{"formula": "interfacial F in the Ru(0001)/N-TiN(111) coincidence interface (N-terminated TiN)", "case": "site of lowest segregation energy, one solute atom per 1.01 nm², near-coincidence match of 16:13 surface cells, in-plane rotation 13.9°, misfit accommodated by straining TiN 0.3% and 0.3%", "xc": "r²SCAN", "remark": "an idealized interface, with no sites tried inside the TiN", "distance from the F solute to the nearest Ru atom [Å]": 2.18, "distance from the F solute to the nearest N atom [Å]": 2.77, "Bader charge on the F solute atom [e]": -0.68, "Voronoi atomic volume of segregated F [Å^3]": 13.1}
{"formula": "bare Mo(110)", "case": "band of the symmetric Mo-C stretch of CH2 bonded to two Mo and O (mixed with the skeletal bend at O bonded to C and two Mo; skeletal bend at Mo bonded to C and 10 Mo; one mode per cell) at the reacting site after the step OMe* → H2C=O* + H* (earlier: OMe is adsorbed alone), 1.1 nm² cell", "xc": "rev-vdW-DF2", "remark": "such values missed their lab check in r2SCAN+rVV10; the product may have lower forms", "harmonic frequency [cm-1]": 425}
{"formula": "a single Ni adatom on Ti(0001) under 3% of biaxial compression", "xc": "transition-state theory on r2SCAN+rVV10 with PBEsol's prefactor", "remark": "not checked against measurements; probably depends on the cell's size; the clean slab's structure differs between functionals", "per-path rate constant for hopping in the lowest-barrier direction at 25 °C [s⁻¹]": 3.4e+10, "per-path rate constant for hopping in the lowest-barrier direction at 100 °C [s⁻¹]": 8.1e+10}
{"formula": "encounter complex for gas-phase conversion of Mo(CH2CHCH2)4 and AlCl3 into Mo(CH2CHCH2)3Cl and Al(CH2CHCH2)Cl2 by ligand exchange", "case": "singlet spin state", "xc": "ωB97X-D3(BJ)", "separation of the aluminum and carbon atoms between which the reaction forms a bond [Å]": 2.16, "Mayer bond order for the aluminum–carbon bond established in the course of the reaction": 0.61}
{"formula": "amorphous In-Ga oxide (In:Ga = 3:1)", "case": "Ga atom (bonded to 4 O; to 6 O without the defect; 2.54 Å from the defect) at an O vacancy (charge 0; the missing O was bonded to 3 In and 1 Ga; nearest metals In at 1.5 Å, In at 2.4 Å, Ga at 2.5 Å, In at 2.6 Å and In at 2.8 Å)", "xc": "LAK on r2SCAN geometries", "remark": "such values missed their lab check; a learned potential made the glass; it may ionize in a larger cell; includes a lasting rearrangement of the glass", "NQCC C_Q for Ga-71 [MHz]": 27.2}
{"formula": "amorphous Ga-Zn oxide (Ga:Zn = 1:2)", "case": "Ga atom (bonded to 4 O; 3.78 Å from the defect) at an O vacancy holding one H (charge +1; as H on metal; the missing O was bonded to 1 Ga and 3 Zn; nearest metals Ga at 1.8 Å, Zn at 2.3 Å, Zn at 2.4 Å, Zn at 2.5 Å and Zn at 3.6 Å)", "xc": "r²SCAN", "remark": "such values missed their lab check; a learned potential made the glass", "NQCC C_Q for Ga-71 [MHz]": -16.9, "asymmetry parameter of the nuclear quadrupole interaction": 0.68}
{"formula": "gaseous TiCl4(SMe2)", "case": "name: tetrachloro(dimethyl sulfide)titanium", "xc": "G0W0@ωB97X-D3(BJ)//ωB97X-D3(BJ)", "remark": "not checked against measurements", "BE of occupied level 13 (levels counted from the highest, degeneracies grouped) [eV]": 20.6, "BE of occupied level 14 (levels counted from the highest, degeneracies grouped) [eV]": 23.7, "BE of occupied level 15 (levels counted from the highest, degeneracies grouped) [eV]": 24.4, "BE of occupied level 16 (levels counted from the highest, degeneracies grouped) [eV]": 24.9, "BE of occupied level 17 (levels counted from the highest, degeneracies grouped) [eV]": 26.1}
{"formula": "tetragonal germania", "case": "Hg_Ge center, q = 0, S = 1, near-D2h (mmm) point group", "xc": "PBEsol on HSE06 geometries", "net spin magnetization summed over all Ge sites [electrons]": 0.01, "net spin magnetization summed over all Hg sites [electrons]": 0.50, "net spin magnetization summed over all O sites [electrons]": 1.48}
{"formula": "interfacial Cr at coincident Ru(0001)/3C-SiC(111) (Si-terminated)", "case": "interfacial solute density of one atom per 0.76 nm², 4:3 surface cells in coincidence at 30°, SiC side strained by 1.4% and 1.4%", "xc": "RPBE", "remark": "not checked against measurements; an idealized interface, with no sites tried inside the SiC", "segregation energy at the most stable site, relative to a substitutional site in bulk Ru (negative = favorable segregation) [eV]": -0.14}
{"formula": "tantalum trialuminide", "sg": "I4/mmm, no. 139", "case": "C_i–V_Al complex, D022-type structure, Al vacancy at 4d", "xc": "LAK + defect scattering theory", "remark": "not checked against measurements; only the initial slope, as a whole at.% may add far less; spin-orbit coupling would change it", "direction-averaged residual resistivity per atomic percent in the dilute limit [μΩ cm per at.%]": 90.1}
{"formula": "diffusion of the pair of substitutional Mo and a vacancy on Ni sites along the Σ5 (310)[001] symmetric tilt grain boundary in CsCl-type NiAl", "xc": "r²SCAN", "remark": "not checked against measurements", "segregation energy relative to the same defect in bulk NiAl (negative = favourable) [eV]": -1.14}
{"formula": "silicon carbodiimide nitride", "sg": "Aea2, no. 41", "case": "Ni_C center", "xc": "DD-RSH-CAM", "remark": "this charge state isn't settled", "distance between Ni and its nearest neighbor N in the +2 charge state [Å]": 1.85, "magnitude of the Ni displacement from its lattice site for defect charge +2 [Å]": 1.50, "distance between Ni and its nearest neighbor N in the +1 charge state [Å]": 1.81, "magnitude of the Ni displacement from its lattice site for defect charge +1 [Å]": 1.38, "distance between Ni and its nearest neighbor N in the 0 charge state [Å]": 1.81, "magnitude of the Ni displacement from its lattice site for defect charge 0 [Å]": 1.11}
{"formula": "wurtzite GaN", "sg": "P63mc", "case": "F on N's site next to Fe on Ga's site, in its lowest form at each charge", "xc": "HSE", "remark": "not checked against measurements", "lowest principal value of the defect elastic dipole, q = +1, Fermi energy at the valence-band maximum (expansion positive) [eV]": 7.2, "second-largest principal value of the elastic dipole tensor P_ij at q = +1 with the Fermi level at the valence band edge (positive sign for expansion) [eV]": 10.6, "elastic dipole tensor, max. principal value (q = +1, E_F at VBM, > 0 for expansion) [eV]": 11.6}
{"formula": "amorphous In-Zn oxide (In:Zn = 1:3)", "case": "In atom (with a share of the trapped electrons; neighbours O at 2.09, 2.13, 2.16 and 2.63 Å; nearest metal Zn at 2.65 Å; 3.57 Å from the defect) at interstitial H (charge -1; as a hydroxyl; nearest metals Zn at 2.3 Å, Zn at 2.4 Å, Zn at 2.5 Å, Zn at 2.5 Å and Zn at 2.5 Å)", "xc": "LAK ΔSCF on r2SCAN geometries", "remark": "not checked against measurements; a learned potential made the glass; it may ionize in a larger cell; metals trap two of the electrons, and in HSE06 such forms are almost never as stable as charge +1; without the cell's charged background, about 0.2 eV higher per unit of positive charge", "In 3d BE shift vs. mean In BE of the defect-free film [eV]": -0.96}
{"formula": "bare Ge(100) in the p(2×2) buckled-dimer reconstruction", "case": "P atom (in Cl2P; bonded to 2 Cl, and to Ge of the surface) of reacted PCl3 (split into Cl2P (on Ge) and Cl (on Ge)), surface coverage 0.78 nm⁻²", "xc": "r2SCAN ΔSCF on r2SCAN+rVV10 geometries", "remark": "not checked against measurements; other products may be lower; less sure, as electrons probably drifted into a level that the hole pulls down", "P 2p3/2 CLS relative to P coordinated to 3 Cl in an isolated PCl3 molecule [eV]": -3.77, "P 2p3/2 BE shift due to final-state effects, referenced to P with 3 bonded Cl neighbors in PCl3 vapor [eV]": -2.71}
{"formula": "cubic gallium phosphide", "case": "Hf_Ga center, N↑ − N↓ equivalent to 0 μB at q = +1 and 1 μB at q = 0", "xc": "HISS", "remark": "such values missed their lab check", "spectral width of the emission at T = 0 K (e⁻ capture, initial q = +1) [eV]": 0.13, "PL FWHM (0 K, hole capture, initial charge 0) [eV]": 0.13}
{"formula": "Si(100)-(2×1), with one Cl on each dimer atom", "case": "etch step Cl2(g) → Cl (held as an anion, near the surface but with no covalent bond to it) + Cl (on the site's own Si and its neighbour Si), with the surface's Si-Si parted (the first reaction of Cl2 near the Si-Ge back bond of (*Ge)(*Si)(*SiCl)SiCl; Ge in place of one of the site's Si neighbours), 1.18 nm² cell", "xc": "HSE06-D3(BJ)//r2SCAN+rVV10", "remark": "its k-points omit Γ, so the gap may be too wide", "calculated electronic band gap of the thin slab prior to the step, with surface states included [eV]": 1.95, "highest occupied level of the slab relative to the vacuum level before reaction [eV]": -6.48, "energy of the lowest unoccupied state of the initial slab, referenced to vacuum [eV]": -4.53, "calculated band gap of the thin slab at the transition state, including surface states [eV]": 1.71, "calculated electronic gap of the thin slab model with surface-bound products, counting surface states [eV]": 1.20}
{"formula": "amorphous SiO2 with 4.1 OH per nm²", "case": "band of the Si-O stretch of OH bonded to Si (mixed with the bend of OH bonded to Si; the higher in wavenumber of 2 such; one mode per cell) at the reacting site before the step O-H* + O-Ru(C5H5)* → (O)2Ru* + CpH (earlier: RuCp2 binds at O-H and loses Cp as CpH), 1.5 nm² cell", "xc": "GGA-PBEsol", "remark": "not checked against measurements; one small patch, and a learned potential made the glass; rough, from few k-points", "IR intensity per cell summed over both in-plane directions [km/mol]": 53}
{"formula": "interstitial N near the interface of Si4O5N2 on Si(001)", "case": "1.5 Å into the Si from interface 2, bonded to 3 Si at charge +1, bonded to 2 Si at charge -1, Fermi level at the VBM of Si, against N2 molecules", "xc": "HSE", "remark": "one site in one model; not checked against measurements", "ΔH_f (q = -1) [eV]": 0.95}
{"formula": "Mg-doped polar orthorhombic Hf0.75Zr0.25O2 (Pca2₁) with Mg on 3.12% of cation sites and charge-compensating vacancies on 1.56% of O sites", "case": "unstressed, a single quasi-random Hf23Zr8MgO63 supercell, uniform P reversal in which polar and spacer layers trade places", "xc": "r²SCAN", "remark": "not checked against measurements; another path to the same state is lower", "barrier height for polarization switching [meV per formula unit]": 73.7}
{"formula": "aluminum arsenide", "sg": "F-43m, no. 216", "case": "under [111] uniaxial compressive stress", "xc": "r²SCAN", "ΔV/V_0 at a compressive strain of 0.8% [%]": -0.5, "ΔV/V_0 at a compressive strain of 2% [%]": -1.2, "ΔV/V_0 at a compressive strain of 4% [%]": -2.4, "ΔV/V_0 at a compressive strain of 6% [%]": -3.5, "ΔV/V_0 at a compressive strain of 8% [%]": -4.6, "ΔV/V_0 at a compressive strain of 10% [%]": -5.7}
{"formula": "theta-Al2O3", "sg": "C2/m", "case": "Ga on Al's site next to a vacancy of O, in its lowest form at each charge", "xc": "DD-r2SCAN", "remark": "not checked against measurements", "relaxation volume in charge state -2 with the Fermi level at the valence band maximum [Å^3]": 9.1, "relaxation volume in charge state -2 with the Fermi level at the conduction band minimum [Å^3]": -5.4, "change in formation energy per unit tensile biaxial strain in the (001) plane for charge state -2 with the Fermi level at the valence band maximum [meV/%]": -137, "slope of defect formation energy vs. tensile strain, uniaxial stress along [100], charge -2, Fermi level at the valence band edge [meV/%]": -36}
{"formula": "substitutional Mg on the Si site 2.3 Å below the Mo/Si-terminated (110) surface of tetragonal MoSi2", "xc": "RPBE on rescaled rev-vdW-DF2 geometries", "remark": "the same calculation in rev-vdW-DF2 missed its lab check on pure metals", "substitution energy E_sub (Mg on the Si site, elemental solid reference states) [eV]": 1.59, "solute segregation energy (zero at the corresponding site 4.5 Å deep, negative where this site is more stable) [eV]": 0.08}
{"formula": "single-layer SnS-type SiGeSe2 with upper Si/Se and lower Ge/Se atoms", "case": "optimized after seeding polar displacements", "xc": "r²SCAN", "remark": "not checked against measurements; another form is lower than the polar one", "lattice constant along the armchair direction [Å]": 4.865, "zigzag lattice parameter a_zz [Å]": 3.635, "geometric thickness (between the outermost planes of atomic centers) [Å]": 2.59, "polar cation displacement along the armchair direction [Å]": 0.735, "electrostatic potential jump across the slab, top minus bottom vacuum [V]": -0.516}